According to HSE06-D3(BJ)//r²SCAN+rVV10, the etch step (*Si)GeCl3 + H(g) → *Si• + GeHCl3(g) (H• breaking the last Ge-Si back bond, from the Ge side) on Si(111), with one H on each top Si atom (1.15 nm² cell) (remark: this method missed its lab check on barriers; its electronic state is in doubt; semilocal DFT tends to lower or remove radicals' barriers; the saddle covers only a later part of the step; the saddle covers only part of the step) has a reverse activation energy from the adsorbed products of 0.76 eV.